| formula | case | functional | remark | result |
|---|---|---|---|---|
| the reactant complex of the gas-phase reaction MoCl5 + Si(NH2)4 → Mo(NHSi(NH2)3)Cl4 + HCl | doublet; second reactant: a molecular model of an amino group; surface modeled: silicon nitride | ωB97M-V//ωB97X-D3(BJ) | not checked against measurements | ΔH_298 with respect to the isolated reactants -112.4 kJ mol⁻¹ |
| clean rutile TiO2(110) surface after O → 2 Br exchange at 3.5 O sites per nm² | 1.15 nm² cell | HSE06//r2SCAN+rVV10 | sensitive to the slab's thickness | energy of the highest occupied electronic state in the slab's upper half, with the vacuum level at zero -7.75 eV; LUMO energy of the top half of the slab with respect to the vacuum level -5.50 eV |